{"formula": "freestanding (010)-oriented monoclinic HfO2 (P21/c) thin film with a thickness of 6 cation layers", "case": "with 1 × (O added as a peroxide) on each face per 26 Å² cell", "xc": "r²SCAN+rVV10", "remark": "not checked against measurements; the k-mesh can miss a band edge", "electron affinity (from the bulk band edge, mean of both faces) [eV]": 3.61}
{"formula": "a free-standing (-101) film of 8 cation layers cut from monoclinic (P21/c) Hf0.5Zr0.5O2", "case": "Hf and Zr in alternate planes, with 1 × (3 O replaced by 2 N) on each face per 35 Å² cell", "xc": "r²SCAN+rVV10", "remark": "not checked against measurements; the k-mesh can miss a band edge", "electron affinity (from the bulk band edge, mean of both faces) [eV]": 2.71}